DFT results

Task: estimate the r2SCAN result for monoclinic SnSi₆ (space group P2₁/m).
Answer: formation energy from the elements 0.04 eV/atom

Q: What does HSE06 give for orthorhombic AlCoNa₂O₄ (space group Imma)?
A: The theoretical band gap E_g is 4.06 eV.

Q: What does r2SCAN give for monoclinic NiFe₃Y₆ (space group Cm)?
A: The average volume per atom is 23.9 Å³/atom.

Task: estimate the r2SCAN+rVV10 result for Y2Mn2Te5 (space group Cm).
Answer: mass per unit volume 5.20 g/cm³, decomposition energy ΔE_d (compound minus competing phases) 30 meV atom⁻¹ and cohesion energy 4.28 eV/atom